| Compound | Space group | Method | Remark | E_f [eV atom⁻¹] | measured |
|---|---|---|---|---|---|
| Li2BrI | I-42d | PBEsol | - | -1.51 | - |
| Lu2Ge2O7 | C2/m | AM05 | - | -2.49 | - |
| BaMgAl2Si | Imm2 | PET-OMAD-S (machine-learned potential) | - | -0.26 | - |
| Tl2HgSnTe4 | I-42m | mBEEF | doubtful: it includes the strain energy of another functional's geometry | -0.25 | - |
| Ti3Ru2Au | P4/mmm | r2SCAN | - | -0.65 | - |
| alpha-Ge3N4 | - | PBEsol | - | -0.16 | Ge3N4 (phase not stated): formation enthalpy -15.7 kcal/mol (298 K) |
| Sc2FeSiGe | C2/m | LDA | doubtful: it includes the strain energy of another functional's geometry | -0.88 | - |
| Hf6P3Se4S2 | C2/m | rev-vdW-DF2 | - | -1.41 | - |
| beta-Y2NCl3 | - | PBEsol | - | -2.24 | - |
| Ti4Mn16AlGa3 | P-43m | r2SCAN | doubtful: the cells may be in different spin or electronic states, so their differences needn't come from the stated change | 0.06 | - |
| ZrTa3Ga2 | Fmm2 | PET-OMAD-S (machine-learned potential) | - | -0.31 | - |
| Sr2P | Fd-3m | r²SCAN+SOC | doubtful: it includes the strain energy of another functional's geometry | -1.04 | - |
| Fe6Mn2Co | R-3 | HSE06 | doubtful | -0.01 | - |
| Ta6CrGa | Pm-3 | MACE-MPA-0 (machine-learned potential) | - | -0.02 | - |
| Ga3Al2P2Sb3 | R3m | PET-OMat-S (machine-learned potential) | - | -0.22 | - |
| Mg2Cd3S4Se | R3m | LDA | doubtful: it includes the strain energy of another functional's geometry | -0.96 | - |